Calculated properties

With LAK on r2SCAN geometries, we obtain for an O atom (bonded to 1 Ga and 2 Zn; 3.37 Å from the defect) at interstitial H (charge -1; as a hydroxyl; nearest metals Ga at 2.5 Å, Ga at 2.7 Å, In at 2.7 Å, Ga at 3.3 Å and Zn at 3.3 Å) in InGaZnO₄ in a low-density amorphous state at 5.24 g/cm³ (remark: such values missed their lab check; a learned potential made the glass; metals trap two of the electrons, and in HSE06 such forms are almost never as stable as charge +1; includes a lasting rearrangement of the glass) a ¹⁷O quadrupolar coupling constant C_Q of 4.61 MHz.